{"formula": "SrCuSF", "sg": "No. 129", "case": "carriers: electrons, per-atom: 0.02", "xc": "r²SCAN", "superconducting critical temperature Tc with 0.02 added electrons per atom in r2SCAN [K]": 0.0, "r2SCAN superconducting transition temperature from anisotropic theory with 0.02 added electrons per atom [K]": 0.0, "r2SCAN electron-phonon coupling constant λ at a doping of 0.02 electrons per atom": 0.24, "r2SCAN logarithmically averaged phonon energy ħω_log with 0.02 added electrons per atom [meV]": 15.4}